| Formula | Space group | System | Method | Remark | Substitutional energy [eV] |
|---|---|---|---|---|---|
| Ta₄TiC₅ | R3̄m | substitutional silicon impurity at the carbon site (site 2 of 3), 1-in-20 replacement | hybrid DFT (HSE06) | - | 4.14 |
| Zr₅Ge₃ | Fmmm | substitutional antimony impurity at the germanium site (9-fold site), 1-in-12 replacement | r2SCAN+SOC | doubtful: it includes the strain energy of another functional's geometry | 0.53 |